With PBE+D3, we obtain for MgZnO<sub>2</sub> (space group R3m) (+1.6% equibiaxial strain in (0001)) a strain energy per atom of 4.818 meV per atom and an average of the two in-plane principal stresses (tension taken as positive) of 3.851 GPa. With DFT-LDA, we obtain for CdZnTe<sub>2</sub> (space group R3m) (-2.25% biaxial strain parallel to (0001), zero out-of-plane strain) a strain energy per atom of 11.25 meV per atom and an average of the two in-plane principal stresses (tension taken as positive) of -2.815 GPa.